Computed values

Task: estimate the r2SCAN+rVV10 result for K2GeCl6 (P-3m1, #164).
Answer: ΔEf -1.63 eV per atom

Q: What does HSE06 hybrid DFT give for HfCaO3 (R3c, #161)?
A: The theoretical band gap is 6.41 eV.

Q: What does GGA-PBE give for GaZn2Li (Fm-3m, #225)?
A: The mass density is 5.64 g/cm³, the ΔE vs. competing phases is 34 meV per atom, the atomization energy per atom is 1.76 eV per atom and the density of states at the Fermi level is 0.24 per eV per atom.

Task: estimate the r2SCAN+rVV10 result for BaOCNI (Pnma, #62).
Answer: largest Brillouin scattering figure of merit n⁷p²/ρv 251.8 10⁻⁹ m² s/kg, pressure derivative of the average refractive index (dn/dP) 17.88 10⁻³ per GPa, maximum stress-optic coefficient 7.1 per TPa and highest AO figure of merit for longitudinal acoustic waves 11.56 10⁻¹⁵ s³/kg

Q: What does GGA-PBEsol give for Os2AgAu2Al3 (P4/mmm)?
A: The mass density is 13.49 g/cm³ and the density of states at the Fermi level is 0.46 per eV per atom.

Q: What does r2SCAN+rVV10 give for ScTl2NaF6 (Fm-3m, #225)?
A: The volume per atom is 15.4 Å^3/atom.

Task: estimate the HSE06 hybrid DFT result for Li2GePo3 (Cmc2_1, #36).
Answer: net magnetic moment μ 0.00 μB per atom

Q: What does GW (G₀W₀@r2SCAN) give for RbTaO4H2 (P31m, #157)?
A: The theoretical band gap is 5.62 eV.